First-principles data

tetragonal ZnNi₂Sc (P4/mmm); r²SCAN; energy of formation: -0.37 eV/atom